DFT results

Crystal	System	Method	Remark	Stable charge state (EF at VBM of monoclinic HfO2) [e]	Lowest-formation-energy charge state for EF at the conduction band edge of m-HfO2 [e]
Hf atom in an interstitial position near the boundary between monoclinic HfO2(001) and amorphous SiO2	1.1 Å into the amorphous SiO2 from interface 2, bonded to 5 O at charge +4, bonded to 6 O at charge -2	TASK	one site in one model; shallow levels aren't counted; includes a wider rearrangement of the stack; the defect moves or rebonds away from this site	4	-2